Sr3Pd3Cu2 (space group Cmcm) | r2SCAN | Drude plasma frequency 3.15 eV | r.m.s. Fermi speed 4.53 ×10⁵ m/s | figure of merit ρ0λ 23.9 ×10⁻¹⁶ Ω m² | smallest principal plasma frequency 2.72 eV | maximum Drude plasma frequency 3.53 eV | resistivity–mean free path product along the best axis 21.4 ×10⁻¹⁶ Ω m²
MnNi9Ga2 (space group P4/mmm) | r2SCAN | N_3d(EF) of Mn in states/(eV·Mn atom) 0.38 | N_3d(EF) of Ni in states/(eV·Ni atom) 0.56 | N_4s(EF) of Ga in states/(eV·Ga atom) 0.10 | N_4p(EF) of Ga in states/(eV·Ga atom) 0.17
PbHClF2 (space group P21/m) | r2SCAN | chlorine electric field gradient (Vzz) -2.53 ×10²¹ V/m² | asymmetry parameter of the electric field gradient at Cl 0.68 | Cl quadrupolar coupling constant CQ (absolute value) 5.01 MHz | highest zero-field quadrupole resonance frequency of the Cl nuclei 2.69 MHz
Sc2ZrPd4Ge4 (space group Immm) | r2SCAN | shortest Pd–Ge bond length 2.46 angstrom | shortest Zr–Ge bond length 2.92 angstrom | shortest Sc–Ge bond length 2.93 angstrom
Fr4RuO4 (space group I4/m) | r²SCAN+rVV10 shifted to the HSE06 gap | n∞ 2.07 | optical dielectric constant 4.28 | refractive index at 589 nm 2.19 | optical birefringence (λ → ∞) 0.216 | refractive-index anisotropy at 589 nm 0.267 | photon energy at which the direct absorption coefficient reaches 1 μm⁻¹ 2.77 eV
Ag2CuGaS4 (space group I-4) | r2SCAN | average Bader volume per Ag atom 20.6 Å^3 | average Bader volume per Cu atom 13.1 Å^3 | average Bader volume per Ga atom 12.6 Å^3 | average Bader volume per S atom 24.5 Å^3
CsRbHfO3 (space group C2/c) | HSE06 | calculated band gap Eg 4.86 eV
Y5Ga6 (space group Cmmm) | r2SCAN | net magnetic moment μ 0.11 μB per atom
InGa5Sn4 (space group P4/mmm) | r2SCAN | average Bader volume per In atom 24.0 Å^3 | average Bader volume per Ga atom 20.4 Å^3 | average Bader volume per Sn atom 25.2 Å^3
Ta2NiRh (space group P4mm) | r2SCAN | lightness (L*) 79 | colour parameter a* 3 | b* value -4 | chroma C* 5
Ga2S3 (space group C2/m) | r²SCAN+rVV10 | electron effective mass along b 0.24 m0 | me* at 12° from a 0.26 m0 | electron effective mass me* at 12° from the (001) normal 0.50 m0
BaMnAsO6 (space group P312) | r²SCAN+U | Mn quadrupolar coupling constant CQ (absolute value) 14.7 MHz | highest zero-field quadrupole resonance frequency of the Mn nuclei 4.40 MHz | arsenic electric field gradient (Vzz) 0.23 ×10²¹ V/m² | asymmetry parameter of the electric field gradient at As 0.00 | As quadrupolar coupling constant CQ (absolute value) 1.75 MHz | highest zero-field quadrupole resonance frequency of the As nuclei 0.877 MHz